Simulation summary

When a freestanding (111)-oriented Hf₀.₅Zr₀.₅O₂ thin film 4 cation layers thick, cut from the ferroelectric orthorhombic Pca2_1 phase (4 H₂O adsorbed per side and 1 H⁺ moved to the negative side from the positive side for every 45 Å², alternately stacked Hf and Zr planes, polar direction parallel to c) is calculated with PBEsol on r²SCAN+rVV10 geometries (remark: not checked against measurements; some molecules are loosely bound and turn easily; sensitive to the arrangement of H), the vacuum level at the polarization's positive face minus that at its negative face is 0.58 eV.

We ran r²SCAN+rVV10 on a freestanding (111)-oriented HfO₂ thin film 5 cation layers thick, cut from the ferroelectric orthorhombic Pca2_1 phase (polar axis: c, cell: 1x2 (90 Å²), adsorbates: OH⁻ (positive face) and H⁺ (negative face), pairs per cell: 1) (remark: not checked against measurements; sensitive to the arrangement of H) and found that its vacuum level at the polarization's positive face minus that at its negative face is -0.91 eV and its change in ionisation energy from the bare film (from the bulk band edge, mean of both faces) is -0.33 eV.

We ran PBEsol on r²SCAN+rVV10 geometries on a freestanding (011)-oriented ZrO₂ thin film 4 cation layers thick, cut from the ferroelectric orthorhombic Pca2_1 phase (polar direction c, 38 Å² surface cell with 1 H⁺ attached to the negative face and 1 OH⁻ to the positive face) (remark: not checked against measurements; sensitive to the arrangement of H) and found that its vacuum level at the polarization's positive face minus that at its negative face is 0.92 eV.